With Boltzmann transport at a constant relaxation time (r²SCAN's bands fitted to HSE06's, with spin-orbit coupling), we obtain for CdBe2Se3 [No. 43] (temperature: 900, bands: hse06, doping: 20) a Seebeck coefficient at 900 K and a hole concentration of 10²⁰ cm⁻³ in the constant relaxation time approximation of 268 uV/K, a hole m*_cond at p = 10²⁰ cm⁻³ and 900 K of 1.05 m₀, a p-type Fermi surface complexity factor N_v*K* at 10²⁰ cm⁻³ and 900 K of 1.3, a (S²σ)_max for hole doping (CRTA, τ = 10 fs, T = 900 K) of 26.4 μW/(cm K²), a maximum p-type power factor along the best axis at 900 K (τ = 10 fs) of 35.4 μW/(cm K²) and a thermoelectric power factor (PF) anisotropy ratio, best/worst axis, with hole doping optimised for the best axis (T = 900 K) of 2.7.
With r²SCAN, with independent particles, we obtain for Tl12Sb [No. 204] a 248 nm k value of the film of 2.09 and a Re(ñ) of the film at 248 nm of 0.85.
Calculations on Ca2BiO2(AsO4) [Cmc21] with perturbation theory (r²SCAN) yield an electronic relative permittivity ε_el provided to AMSET of 3.5.
Calculations on the (001) surface of Ba2OTe [P4/nmm] with r²SCAN+rVV10 yield a surface formation energy of 0.19 J m⁻².
Calculations on Zn2GeS4 [No. 121] with B3LYP yield an E_form of -0.73 eV per atom.
Calculations on FeTe6O13 [R-3] with r²SCAN+U yield a calculated band gap E_g of 2.14 eV.
Calculations on the (11-1) surface of baddeleyite-type NbON [P21/c] with r2SCAN yield a VBM depth below vacuum of 6.53 eV.
Calculations on Sr2Zn3O5 [Immm] with r2SCAN yield a mass density of 5.80 g/cm^3, a formation energy with respect to competing phases of 82 meV per atom and a cohesive energy (E_coh) of 4.32 eV per atom.
With r2SCAN, we obtain for NdCoGa5 [No. 123] a r2SCAN resistivity of a square wire of width 8 nm at 300 K, including any spin-orbit correction of 27.0 μΩ-cm, a τ_Drude (300 K, r2SCAN, SOC-corrected where applicable) of 13.0 fs, a phonon contribution to the resistivity at 77 K from Ziman's formula with the r2SCAN functional and any spin-orbit coupling (SOC) correction of 3.00 μΩ-cm, a ħω_p (r2SCAN, incl. any SOC correction) of 4.74 eV, a r2SCAN phonon-limited temperature coefficient of resistivity α at 300 K with any correction for spin-orbit coupling of 0.354 % per K and a ratio of worst-direction to best-direction resistivity in r2SCAN, after any SOC correction of 2.19.
With HSE06, we obtain for As2Se5 [No. 43] a calculated minimum direct band gap of 2.46 eV.
With r2SCAN, we obtain for a (210)-oriented PtO surface [No. 131] a work function of 5.80 eV.
With r²SCAN+U, we obtain for Li3CuFe2O6 [No. 12] a highest magnetic moment on any atom of 3.98 μ_B, a μ_0M of 0.00 T and an energetic preference for ferromagnetism over the lowest-lying alternative ordering of -7 meV per magnetic atom.